DFT results

* InGaZnO4 in a low-density amorphous state at 4.75 g/cm³, In atom (neighbours O at 2.05, 2.07, 2.09 and 2.10 Å; nearest metal Ga at 3.17 Å; 4.37 Å from the defect) at an O vacancy (charge +1; the missing O was bonded to 1 In and 2 Ga; nearest metals In at 1.7 Å, Ga at 1.8 Å, Ga at 2.3 Å, Ga at 3.2 Å and Ga at 3.6 Å): r²SCAN (remark: not checked against measurements; a learned potential made the glass; this method's Ga and In couplings were 30 to 70% too small in two measured radicals; the isotropic part lacks core polarization; this form is never the stable one in HSE06) isotropic hyperfine constant A_iso of ¹¹⁵In 72.8 MHz, principal value of A(¹¹⁵In) with the smallest magnitude 70.7 MHz, principal hyperfine parameter Aii of ¹¹⁵In (second largest in magnitude) 70.8 MHz, strongest principal hyperfine coupling to the indium-115 nucleus 77.0 MHz
* non-crystalline In–Ga–Zn oxide with [In]:[Ga]:[Zn] = 1:2:1, In atom (neighbours O at 2.09, 2.09, 2.11, 2.19 and 2.24 Å; nearest metal Zn at 3.09 Å; 2.74 Å from the defect) at interstitial H (charge 0; as unbonded H; nearest metals Zn at 2.3 Å, Ga at 2.5 Å, Zn at 2.7 Å, Ga at 2.7 Å and In at 2.7 Å): HSE06 on r2SCAN geometries (remark: a learned potential made the glass; this method's Ga and In couplings were 30 to 70% too small in two measured radicals; the isotropic part lacks core polarization; this form is never the stable one in HSE06) isotropic hyperfine constant A_iso of ¹¹⁵In -71.9 MHz, principal value of A(¹¹⁵In) with the smallest magnitude -70.4 MHz, principal hyperfine parameter Aii of ¹¹⁵In (second largest in magnitude) -72.1 MHz, strongest principal hyperfine coupling to the indium-115 nucleus -73.1 MHz
* non-crystalline In–Ga–Zn oxide with [In]:[Ga]:[Zn] = 2:1:1, In atom (neighbours O at 2.07, 2.07, 2.07 and 2.12 Å; nearest metal Ga at 3.06 Å; 2.43 Å from the defect) at an O vacancy (charge +1; the missing O was bonded to 3 In and 1 Zn; nearest metals Zn at 1.9 Å, In at 2.0 Å, In at 2.4 Å, In at 2.7 Å and Zn at 3.5 Å): LAK on r2SCAN geometries (remark: not checked against measurements; a learned potential made the glass; the isotropic part lacks core polarization; this form is never the stable one in HSE06) isotropic hyperfine constant A_iso of ¹¹⁵In 45.0 MHz, principal value of A(¹¹⁵In) with the smallest magnitude 28.0 MHz, principal hyperfine parameter Aii of ¹¹⁵In (second largest in magnitude) 31.0 MHz, strongest principal hyperfine coupling to the indium-115 nucleus 77.0 MHz
* amorphous ternary oxide containing indium and gallium in a mole ratio of 1 to 1, In atom (neighbours O at 2.02, 2.11, 2.13, 2.16 and 2.22 Å; nearest metal In at 3.12 Å; 2.3 Å from the defect) at an O vacancy (charge +1; the missing O was bonded to 3 In and 1 Ga; nearest metals Ga at 1.8 Å, In at 2.3 Å, In at 2.6 Å, In at 2.7 Å and Ga at 3.6 Å): r²SCAN (remark: not checked against measurements; a learned potential made the glass; this method's Ga and In couplings were 30 to 70% too small in two measured radicals; the isotropic part lacks core polarization; this form is never the stable one in HSE06) isotropic hyperfine constant A_iso of ¹¹⁵In 211 MHz, principal value of A(¹¹⁵In) with the smallest magnitude 195 MHz, principal hyperfine parameter Aii of ¹¹⁵In (second largest in magnitude) 197 MHz, strongest principal hyperfine coupling to the indium-115 nucleus 239 MHz